Y2CaF8 in Cm; DFT-r2SCAN; electron effective mass along an axis tilted 24 degrees from [101] 0.98 mₑ; electron effective mass along an axis tilted 3 degrees from [10−1] 1.1 mₑ; m_e* along b 1.4 mₑ
CoMgSiO4 in Pnma; r2SCAN+U; m_e* along b 10 mₑ
Ac2SiBr2 in P-3m1; r2SCAN+rVV10; ab-plane effective electron mass 0.31 mₑ; electron effective mass along [001] 0.79 mₑ
ScVO8Se2 in P2_1/c; DFT-r2SCAN; m_e* along b 11 mₑ; electron effective mass along an axis tilted 9 degrees from [101] 19 mₑ
HfHgLi2F8 in I-4; DFT-r2SCAN; ab-plane effective electron mass 0.98 mₑ; electron effective mass along [001] 0.96 mₑ
Y2MnScS6 in P21/c; DFT-r2SCAN; conduction-band effective mass at 2° from the normal to the (001) plane 1.4 mₑ; electron effective mass m_e* at 2° from a 4.1 mₑ; m_e* along b 5.2 mₑ
CsAg2F6 in R-3; DFT-r2SCAN; ab-plane effective electron mass 13 mₑ; electron effective mass along [001] 1.4 mₑ
Sn2CdCl6 in C2/m; r2SCAN+rVV10; m_e* along b 0.49 mₑ; effective mass of electrons at an angle of 18° to the crystallographic c axis 0.56 mₑ; electron effective mass at 18° from the normal to the bc plane 1.4 mₑ
Ge2SiF8 in C2/m; r2SCAN+rVV10; effective mass of electrons at an angle of 8° to the crystallographic c axis 0.64 mₑ; electron effective mass at 8° from the normal to the bc plane 3.3 mₑ; m_e* along b 23 mₑ
Na2TlVCl6 in P1; r2SCAN+U+rVV10; electron effective mass along an axis tilted 8 degrees from [101] 4.5 mₑ; electron effective mass along an axis tilted 22 degrees from [10−1] 12 mₑ; effective mass of electrons (24° from the normal to the a–c plane) 21 mₑ
PbSrF4 in P4/mmm; DFT-r2SCAN; ab-plane effective electron mass 0.52 mₑ; electron effective mass along [001] 0.51 mₑ
ordered SrTe0.2Se0.8 in I4/m; r2SCAN+rVV10; ab-plane effective electron mass 0.41 mₑ; electron effective mass along [001] 0.35 mₑ